DFT results

vdW-DF3-opt1 predicts that AlGaBi2V4O16 in P1 (remark: doubtful: it includes the strain energy of another functional's geometry) has a mixing energy relative to GaBiV₂O₈ and AlBiV₂O₈ in the P1̄ structure of 0.468 meV atom⁻¹.